- orthorhombic SrCuIn$_{4}$ (Cmcm): r²SCAN interband ε2 (0.5 eV) 112, interband ε2 (0.75 eV) 70, interband ε2 (1 eV) 53, interband ε2 (1.25 eV) 48, interband ε2 (1.5 eV) 41, interband ε2 (2 eV) 21
- cubic BaCa$_{3}$Pd (Pm$\bar{3}$m): r²SCAN interband ε2 (3 eV) 3.9, interband ε2 (5 eV) 2.6
- hexagonal LaCu$_{2}$Ga (P6$_{3}$/mmc): r²SCAN interband ε2 (3 eV) 7.8, interband ε2 (5 eV) 6.1
- tetragonal Li$_{2}$Ca$_{2}$Ta$_{3}$O$_{10}$ (I4/mmm): r²SCAN interband ε2 (0.5 eV) 9.3, interband ε2 (0.75 eV) 1.6, interband ε2 (1 eV) 1.1, interband ε2 (1.25 eV) 0.57, interband ε2 (1.5 eV) 0.20, interband ε2 (2 eV) 0.07
- tetragonal Ca$_{2}$MgPt$_{3}$Ga$_{4}$ (P$\bar{4}$m2): r²SCAN interband ε2 (3 eV) 5.5, interband ε2 (5 eV) 5.8
- orthorhombic Pd$_{3}$Pt$_{2}$Al (Cmmm): r²SCAN interband ε2 (3 eV) 11, interband ε2 (5 eV) 4.8
- tetragonal Y$_{2}$Pt$_{3}$AgGe$_{4}$ (P$\bar{4}$m2): r²SCAN interband ε2 (3 eV) 11, interband ε2 (5 eV) 7.6
- NiRh3 (I4/mmm): r²SCAN interband ε2 (0.5 eV) 171, interband ε2 (0.75 eV) 104, interband ε2 (1 eV) 79, interband ε2 (1.25 eV) 78, interband ε2 (1.5 eV) 58, interband ε2 (2 eV) 33
- monoclinic Ca$_{3}$Ni$_{2}$Si$_{4}$ (C2/m): r²SCAN interband ε2 (0.5 eV) 64, interband ε2 (0.75 eV) 32, interband ε2 (1 eV) 18, interband ε2 (1.25 eV) 19, interband ε2 (1.5 eV) 13, interband ε2 (2 eV) 11
- monoclinic CoAl$_{2}$Si$_{2}$ (C2/m): r²SCAN interband ε2 (3 eV) 21, interband ε2 (5 eV) 15
- tetragonal MgAu$_{6}$Ge (P4/mmm): r²SCAN interband ε2 (3 eV) 10, interband ε2 (5 eV) 5.8
- tetragonal NbNiPt$_{5}$ (P4/mmm): r²SCAN interband ε2 (3 eV) 30, interband ε2 (5 eV) 7.1
- NbFe5 (F-43m): r²SCAN interband ε2 (0.5 eV) 36, interband ε2 (0.75 eV) 48, interband ε2 (1 eV) 49, interband ε2 (1.25 eV) 35, interband ε2 (1.5 eV) 37, interband ε2 (2 eV) 32
- monoclinic Hf$_{2}$Au$_{6}$Zn (C2/m): r²SCAN interband ε2 (3 eV) 15, interband ε2 (5 eV) 9.4
- orthorhombic TiWSi (Pnma): r²SCAN interband ε2 (3 eV) 15, interband ε2 (5 eV) 8.6
- Mg5Ge3 (I4/mcm): r²SCAN interband ε2 (0.5 eV) 44, interband ε2 (0.75 eV) 33, interband ε2 (1 eV) 16, interband ε2 (1.25 eV) 12, interband ε2 (1.5 eV) 19, interband ε2 (2 eV) 31